First-principles data

| compound | space group | system | theory | result |
|---|---|---|---|---|
| W2GeP | P4mm | - | GGA-PBEsol | D(E) averaged from about 0.2 eV below to about 0.2 eV above E_F 0.320 states/eV per atom; avg. Fermi velocity v_F 5.530 10⁵ m/s; shear modulus (VRH average) 155.2 GPa; isotropic Young's modulus in the Voigt–Reuss–Hill (VRH) scheme 381.0 GPa; second-order elastic constant C11 397.2 GPa; second-order elastic constant C12 178.8 GPa |
| Sc4In2N | I4/mmm | - | r²SCAN | D(E) averaged from about 0.2 eV below to about 0.2 eV above E_F 0.611 states/eV per atom |
| LaCo4Al3 | R-3m | in the unit cell of LaPt4Al3 | HSE06 | D(E) averaged from about 0.2 eV below to about 0.2 eV above E_F 0.827 states/eV per atom |
| CGe6Si | P3m1 | - | mBEEF | D(E) averaged from about 0.2 eV below to about 0.2 eV above E_F 0.063 states/eV per atom |
| PbSiCSn | R3m | - | MS2 | D(E) averaged from about 0.2 eV below to about 0.2 eV above E_F 0.279 states/eV per atom; avg. Fermi velocity v_F 9.438 10⁵ m/s |
| C15 ZrCo2 | Fd-3m | +1.6% axial strain in the [001] direction | HISS | D(E) averaged from about 0.2 eV below to about 0.2 eV above E_F 0.645 states/eV per atom |
| MnRu2Bi | Fm-3m | in the unit cell of MnRu2Sb | HSE06 | D(E) averaged from about 0.2 eV below to about 0.2 eV above E_F 0.293 states/eV per atom; spin polarization near the Fermi level 57.25 %; maximum local spin moment 4.143 μB |
| FePd2Cu | P4/mmm | +1.5% axial strain in the [001] direction | optPBE-vdW | D(E) averaged from about 0.2 eV below to about 0.2 eV above E_F 0.707 states/eV per atom; avg. Fermi velocity v_F 4.310 10⁵ m/s; spin polarization near the Fermi level -54.39 %; maximum local spin moment 3.000 μB; E_strain 0.471 meV/atom; σ (uniaxial, tension positive) 0.998 GPa |
| CaGeSi | Imma | - | rVV10 | D(E) averaged from about 0.2 eV below to about 0.2 eV above E_F 0.375 states/eV per atom |
| Mg3Y3CuSi2 | P-62m | - | OFR2 | D(E) averaged from about 0.2 eV below to about 0.2 eV above E_F 0.290 states/eV per atom |
| PdCu4Sb | F-43m | at 8 GPa | GGA-PBEsol | D(E) averaged from about 0.2 eV below to about 0.2 eV above E_F 0.376 states/eV per atom |
| CaNiLiGa | R3m | in the unit cell of SrNiLiGa | rSCAN | D(E) averaged from about 0.2 eV below to about 0.2 eV above E_F 0.633 states/eV per atom |
| Sr3N2 | P-3m1 | - | EV93 | D(E) averaged from about 0.2 eV below to about 0.2 eV above E_F 1.097 states/eV per atom |
| Y2Cu3Si | R-3m | - | HSE06 | D(E) averaged from about 0.2 eV below to about 0.2 eV above E_F 0.453 states/eV per atom |
| Y2AgSn | Amm2 | - | WC | D(E) averaged from about 0.2 eV below to about 0.2 eV above E_F 0.776 states/eV per atom; avg. Fermi velocity v_F 2.730 10⁵ m/s |
| Sr4Cd | Pm-3m | - | LDA | D(E) averaged from about 0.2 eV below to about 0.2 eV above E_F 1.472 states/eV per atom |
| TiRuNiAl | P4mm | - | r²SCAN | D(E) averaged from about 0.2 eV below to about 0.2 eV above E_F 0.333 states/eV per atom; avg. Fermi velocity v_F 4.102 10⁵ m/s; shear modulus (VRH average) 101.0 GPa; isotropic Young's modulus in the Voigt–Reuss–Hill (VRH) scheme 259.4 GPa; second-order elastic constant C11 329.8 GPa; second-order elastic constant C12 151.0 GPa |
| MgLaScCd | F-43m | - | LDA+SOC | D(E) averaged from about 0.2 eV below to about 0.2 eV above E_F 1.276 states/eV per atom; avg. Fermi velocity v_F 2.284 10⁵ m/s |
| YCu2GeAs | I4mm | - | SG4 | D(E) averaged from about 0.2 eV below to about 0.2 eV above E_F 0.479 states/eV per atom |
| Hf2Ge | I4/mcm | - | r2SCAN+SOC | D(E) averaged from about 0.2 eV below to about 0.2 eV above E_F 0.368 states/eV per atom |
| PbSi2CGe2 | Imm2 | on the lattice of SnSi2CGe2 | r2SCAN+rVV10 | D(E) averaged from about 0.2 eV below to about 0.2 eV above E_F 0.204 states/eV per atom |
| BaPdPO6 | P312 | - | r²SCAN | D(E) averaged from about 0.2 eV below to about 0.2 eV above E_F 0.548 states/eV per atom |
| TiV2SiC4 | P3m1 | in the unit cell of TiMo2SiC4 | GGA-PBEsol | D(E) averaged from about 0.2 eV below to about 0.2 eV above E_F 0.533 states/eV per atom |
| Ti5Al | Cmmm | - | r2SCAN-L | D(E) averaged from about 0.2 eV below to about 0.2 eV above E_F 1.265 states/eV per atom |